Simulation summary

Formula & Space group & Theory & Remark & Result \\
\hline
Ce3CuSnS7 & P63 & HSE & - & calculated smallest direct band-gap energy E$_g$,dir 2.79 eV \\
ULiCl$_4$ & I4$_1$/a & HSE & - & calculated smallest direct band-gap energy E$_g$,dir 3.46 eV \\
C$_{14}$H$_8$N$_4$S$_6$ & P$\bar{1}$ & HSE & - & calculated smallest direct band-gap energy E$_g$,dir 1.28 eV; calculated band-gap energy (incl. SOC) 1.26 eV \\
TcAgNa$_2$F$_8$ & Cmmm & HSE & - & calculated smallest direct band-gap energy E$_g$,dir 2.13 eV \\
Cd2Ti3O8 & C2/m & HSE & - & calculated smallest direct band-gap energy E$_g$,dir 4.25 eV; calculated band-gap energy (incl. SOC) 4.12 eV \\
BaLiCl$_3$ & Pm$\bar{3}$m & HSE & - & calculated smallest direct band-gap energy E$_g$,dir 5.64 eV; calculated band-gap energy (incl. SOC) 5.53 eV \\
AgCuInGaTe4 & I-4 & HSE & - & calculated smallest direct band-gap energy E$_g$,dir 1.10 eV; calculated band-gap energy (incl. SOC) 0.87 eV; calculated direct band gap with SOC 0.87 eV \\
DyK$_2$SbTe$_4$ & P2/m & HSE & 4f levels left out & calculated smallest direct band-gap energy E$_g$,dir 1.81 eV; calculated band-gap energy (incl. SOC) 1.61 eV; calculated direct band gap with SOC 1.63 eV \\
Zn$_3$LaAs$_3$ & P6$_3$/mmc & r²SCAN & - & calculated smallest direct band-gap energy E$_g$,dir 0.84 eV \\
C$_{14}$H$_{11}$O$_4$Rb & C2/c & HSE & - & calculated smallest direct band-gap energy E$_g$,dir 4.70 eV; calculated band-gap energy (incl. SOC) 4.47 eV \\
K3TaSe4 & Pnma & r2SCAN+rVV10 & - & calculated smallest direct band-gap energy E$_g$,dir 2.52 eV; calculated band-gap energy (incl. SOC) 2.49 eV \\
SrHgF5 & C2/c & HSE & - & calculated smallest direct band-gap energy E$_g$,dir 1.30 eV; calculated band-gap energy (incl. SOC) 1.31 eV \\